First-principles data

We ran SOGGA on LiTlZnSe2 (C2/m) and found that its calculated largest spacing between adjacent energy levels near the Fermi level is 1.337 eV and its calculated E_gap (HOMO-LUMO) is 1.337 eV.